Simulation summary

Sc replacing Hf in ferroelectric orthorhombic HfO2 (charge 0, spin 1/2, about C1 symmetry, nucleus: O with 3 Hf at 2.03 to 2.21 Å, 2.59 Å from the atom with the most spin) was studied in r2SCAN on HSE06 geometries (remark: a lower, rearranged state exists; the electron may be partly the host's own), where its oxygen-17 quadrupole coupling constant (QCC) equals 1.98 MHz and its N↑ − N↓ in the atom's Voronoi cell equals 0.101 electrons.